{"compound": "amorphous In-Ga oxide (In:Ga = 1:5)", "system": "O atom (bonded to 3 Ga; 2.76 Å from the defect) at interstitial H (charge -1; as a hydroxyl; nearest metals Ga at 2.5 Å, In at 2.5 Å, Ga at 2.5 Å, Ga at 2.8 Å and In at 2.9 Å)", "method": "r2SCAN meta-GGA", "remark": "such values missed their lab check; a learned potential made the glass; metals trap two of the electrons, and in HSE06 such forms are almost never as stable as charge +1", "quadrupole coupling C_Q of ¹⁷O [MHz]": 5.60, "field-gradient asymmetry η": 0.61}
{"compound": "amorphous In-Ga-Zn oxide (In:Ga:Zn = 1:2:1)", "system": "O atom (bonded to 2 In and 1 Ga at 1.86 to 2.13 Å) (the higher in coupling of 2 such), defect-free, quenched sample 4", "method": "HSE06 on r2SCAN geometries", "remark": "such values missed their lab check; a learned potential made the glass", "quadrupole coupling C_Q of ¹⁷O [MHz]": 6.89}
{"compound": "a-InGaZnO4 model prepared by cooling at 3 K/ps", "system": "O atom (bonded to 3 In and 1 Ga; 2.95 Å from the defect) at an O vacancy (charge 0; the missing O was bonded to 3 Ga; nearest metals Ga at 1.7 Å, Ga at 1.9 Å, Ga at 2.4 Å, Ga at 2.8 Å and Zn at 3.3 Å)", "method": "r2SCAN meta-GGA", "remark": "such values missed their lab check; a learned potential made the glass", "quadrupole coupling C_Q of ¹⁷O [MHz]": -2.09, "field-gradient asymmetry η": 0.75}
{"compound": "amorphous oxide with a metal composition of In:Ga:Zn = 1:1:4", "system": "O atom (bonded to 1 In and 3 Zn; 3.32 Å from the defect) at interstitial H (charge -1; as a hydroxyl; nearest metals Zn at 2.3 Å, In at 2.6 Å, Ga at 2.7 Å, In at 2.8 Å and Ga at 2.8 Å)", "method": "r2SCAN meta-GGA", "remark": "such values missed their lab check; a learned potential made the glass; it may ionize in a larger cell; metals trap two of the electrons, and in HSE06 such forms are almost never as stable as charge +1", "quadrupole coupling C_Q of ¹⁷O [MHz]": -2.75, "field-gradient asymmetry η": 0.34}
{"compound": "amorphous oxide with a metal composition of In:Ga:Zn = 3:1:1", "system": "O atom (bonded to 4 In at 2.10 to 2.28 Å), no defects, quench #2", "method": "HSE06 on r2SCAN geometries", "remark": "such values missed their lab check; a learned potential made the glass", "quadrupole coupling C_Q of ¹⁷O [MHz]": 2.94}
{"compound": "amorphous ternary oxide containing indium and gallium in a mole ratio of 1 to 1", "system": "O atom (bonded to 2 In and 1 Ga; to 2 In and 2 Ga without the defect; 2.52 Å from the defect) at an O vacancy holding one H (charge -1; as H on metal; the missing O was bonded to 2 In and 1 Ga; nearest metals Ga at 1.7 Å, In at 2.3 Å, In at 2.4 Å, Ga at 3.1 Å and In at 3.2 Å)", "method": "LAK on r2SCAN geometries", "remark": "such values missed their lab check; a learned potential made the glass; metals trap two of the electrons, and in HSE06 such forms are almost never as stable as charge +1", "quadrupole coupling C_Q of ¹⁷O [MHz]": 4.48}
{"compound": "amorphous In-Ga-Zn oxide (In:Ga:Zn = 5:1:3)", "system": "O atom (bonded to 2 In and 1 Zn; to 3 In and 1 Zn without the defect; 2.29 Å from the defect) at an O vacancy (charge +2; the missing O was bonded to 2 In and 1 Zn; nearest metals Zn at 2.0 Å, In at 2.4 Å, In at 2.5 Å, In at 3.4 Å and In at 3.5 Å)", "method": "HSE06 on r2SCAN geometries", "remark": "such values missed their lab check; a learned potential made the glass", "quadrupole coupling C_Q of ¹⁷O [MHz]": -4.17}
{"compound": "amorphous In-Ga-Zn oxide (In:Ga:Zn = 2:2:1)", "system": "O atom (of a hydroxyl; neighbours Zn at 2.04 Å (which has 5 O), In at 2.23 Å (6 O), In at 2.38 Å (7 O); H at 0.970 Å; 0.97 Å from the defect) at interstitial H (charge +1; as a hydroxyl; nearest metals In at 2.5 Å, In at 2.7 Å, In at 2.7 Å, In at 2.7 Å and Zn at 2.7 Å)", "method": "LAK on r2SCAN geometries", "remark": "such values missed their lab check; a learned potential made the glass; includes a lasting rearrangement of the glass", "quadrupole coupling C_Q of ¹⁷O [MHz]": -7.19, "field-gradient asymmetry η": 0.23}